DFT results

Task: estimate the r²SCAN+U result for orthorhombic MnGa2TeO8 (Cmmm).
Answer: average QTAIM atomic volume of Mn 6.8 Å^3, average QTAIM atomic volume of Ga 6.9 Å^3, average QTAIM atomic volume of Te 8.4 Å^3 and average QTAIM atomic volume of O 11.7 Å^3

Task: estimate the DFT-r2SCAN result for orthorhombic Ca3Ag3Zn2 (Cmcm).
Answer: average QTAIM atomic volume of Ca 15.6 Å^3, average QTAIM atomic volume of Ag 31.3 Å^3 and average QTAIM atomic volume of Zn 22.7 Å^3

Task: estimate the r²SCAN+rVV10 result for trigonal Rb3Mg2SnBr9 (P-3m1).
Answer: average QTAIM atomic volume of Rb 31.3 Å^3, average QTAIM atomic volume of Mg 5.9 Å^3, average QTAIM atomic volume of Sn 21.2 Å^3 and average QTAIM atomic volume of Br 39.9 Å^3

Q: What does r²SCAN+U give for CuTi3Sn2(PO4)6 (P1)?
A: The average QTAIM atomic volume of Cu is 9.3 Å^3, the average QTAIM atomic volume of Ti is 6.8 Å^3, the average QTAIM atomic volume of Sn is 24.1 Å^3, the average QTAIM atomic volume of P is 2.8 Å^3 and the average QTAIM atomic volume of O is 15.5 Å^3.

Q: What does DFT-r2SCAN give for tetragonal KH4F5 (I4_1/a)?
A: The average QTAIM atomic volume of K is 19.2 Å^3, the average QTAIM atomic volume of H is 1.0 Å^3 and the average QTAIM atomic volume of F is 17.9 Å^3.

Q: What does DFT-r2SCAN give for Ti4BBi2 (I4/m)?
A: The average QTAIM atomic volume of Ti is 12.1 Å^3, the average QTAIM atomic volume of B is 13.3 Å^3 and the average QTAIM atomic volume of Bi is 34.0 Å^3.

Task: estimate the DFT-r2SCAN result for Mo2NiB2 (Immm).
Answer: average QTAIM atomic volume of Mo 12.4 Å^3, average QTAIM atomic volume of Ni 10.1 Å^3 and average QTAIM atomic volume of B 8.1 Å^3

Task: estimate the r²SCAN+rVV10 result for monoclinic C12H12I2N2Zn (C2/c).
Answer: average QTAIM atomic volume of N 13.5 Å^3, average QTAIM atomic volume of H 6.6 Å^3, average QTAIM atomic volume of Zn 13.3 Å^3, average QTAIM atomic volume of C 10.2 Å^3 and average QTAIM atomic volume of I 53.6 Å^3